r2SCAN predicts that zinc at the coincidence interface joining Cu(111) to bcc Ta(110) (areal solute density 1/0.78 nm⁻², commensurate 14:10 surface cells, θ = 10.2°, ε(Ta) = 3.1%, -2.7%) (remark: not checked against measurements; an idealized interface, with no sites tried inside the Ta; the conductor would break within itself first) has an energy change on moving the solute from a substitutional site in bulk copper to the tantalum fracture surface (negative if bound) of 0.03 eV.
DD-PBE0 on HSE06 geometries predicts that Si on Hf's site next to a vacancy of Hf in monoclinic HfO2 [P21/c] (charge -3, spin 1/2, about C1 symmetry, nucleus: Si with 4 O at 1.58 to 1.72 Å and 1 Hf at 2.84 Å, part of the defect, 3.41 Å from the atom with the most spin) (remark: the isotropic part lacks core polarization) has an isotropic part of the ²⁹Si hyperfine tensor of 0.43 MHz and an anisotropic ²⁹Si hyperfine constant b (A∥ = a + 2b) of -0.37 MHz.
HSE06 predicts that the O-site N dopant in a-InGaZnO4 (on the O site with neighbors Zn (1.92 Å), Zn (1.95 Å), In (2.09 Å) and Zn (2.22 Å) in the pristine host) (remark: a learned potential made the glass; not checked against measurements, and a related check on crystals missed; a single hole may be bound too weakly; one site in one model) has a donor ionization energy (1+/0) of 0.96 eV, a (0/1−) charge transition level below the CBM of 0.56 eV, a (1+/0) charge transition level above the VBM of 1.61 eV and an acceptor ionization energy (0/1−) of 2.01 eV.
DD-r²SCAN gives a germanium dopant on a nitrogen site (Ge_N) in wurtzite GaN [P6_3mc] (spin-polarized, total moment 1 μB at charge state 0 and 0 μB at charge state -1) (remark: such barriers missed their lab check, and real ones can be far lower) an electron capture barrier Eb (classical, CCD, initial charge state q = 0) of 0.45 eV, a Marcus barrier for conduction-band electron capture by the 0 charge state of 0.52 eV and a hole capture barrier from Marcus theory (initial charge state -1) of 1.05 eV.
scalar-relativistic PBE0 gives the Zn–As pair (neutral atoms, isolated) (energy: CM frame, scattering: classical, potential: repulsive part, state: lowest found) (remark: not checked against measurements) a diffusion cross-section Q⁽¹⁾ at E = 100 eV of 3.67 Å², a diffusion cross-section Q⁽¹⁾ at E = 300 eV of 2.33 Å², a diffusion cross-section Q⁽¹⁾ at E = 1000 eV of 1.30 Å² and a diffusion cross-section Q⁽¹⁾ at E = 3000 eV of 0.662 Å².
rev-vdW-DF2 gives RhCl adsorbed on Rh(211) precovered with 3.7 Cl per nm² (1.07 nm² cell) (remark: this method missed its lab check on clean surfaces) a reaction energy of formation from solid rhodium, gaseous HCl and gaseous H2 of -0.80 eV and a change in E_ads with respect to the pristine surface (positive = less strongly bound) of 0.37 eV.
PBEsol + Boltzmann transport with a constant mean free path predicts that SrMgIn3 [I-4m2] (r2SCAN structure) (remark: the same calculation in r2SCAN missed its lab check; so anisotropic that a polycrystal's value can lie far from the mean) has an ordinary low-field Hall coefficient RH for B ∥ a at 295 K (negative for electrons) of 1.03 ×10⁻¹⁰ m³/C, a RH (ordinary, B → 0, B ∥ c, T = 295 K, negative if electron-like) of -2.12 ×10⁻¹⁰ m³/C and an orientationally averaged weak-field ordinary Hall coefficient at 295 K of -0.020 ×10⁻¹⁰ m³/C.
CCSD(T)//ωB97X-D3(BJ) predicts that the gas-phase dissociation InCl2(SMe) → InCl(SMe) + Cl (remark: not checked against measurements) has a BDE at 0 K of 3.78 eV.
RPBE//rev-vdW-DF2 gives cleavage of hydrogen from surface-bound CHCHCHCHCH, with CHCHCHCCH and H both staying adsorbed, on TaSi2(10-12) terminated by silicon (remark: the surface itself rearranges) a transition-state energy relative to the adsorbed reactant of 0.87 eV.
RPBE ΔSCF on r²SCAN+rVV10 geometries predicts that a Cl atom (bonded to Ti; one of 2 alike) of intact adsorbed TiCl4 on Al(111) (clean surface) (surface coverage 0.91 nm⁻²) (remark: its lab check passed, but had no case like this) has a Cl 2p3/2 binding energy (referenced to the Fermi level, calibrated to one measured line) of 198.03 eV.
r²SCAN with semicore states predicts that an O atom (bonded to 1 In and 2 Ga at 1.90 to 2.20 Å) in a-In–Ga–Zn–O with cation ratio In:Ga:Zn = 1:4:1 (quenched, defect-free, sample ID 1) (remark: such values missed their lab check; a learned potential made the glass) has an oxygen-17 quadrupolar coupling C_Q of 5.68 MHz.
HSE06-D3(BJ)//r²SCAN+rVV10 gives an inhibitor layer of HCOOH (bound by HCOOH + OH* → CHO2* + H2O) on amorphous SiO2 with 4.1 OH per nm² (1.45 nm² cell) (remark: r2SCAN+rVV10 missed its lab check on layers' densities and losses; one patch of a glass that a learned potential made; the slab has a lower form) a ΔE_rxn per added molecule, 0 → 0.7 nm⁻² of -0.06 eV, a ΔE_rxn per added molecule, 0.7 → 1.4 nm⁻² of 0.20 eV, a ΔE_rxn per added molecule, 1.4 → 2.1 nm⁻² of 0.25 eV, a ΔE_rxn per added molecule, 2.1 → 2.8 nm⁻² of 0.31 eV and a ΔE_rxn per added molecule, 2.8 → 3.4 nm⁻² of 0.39 eV.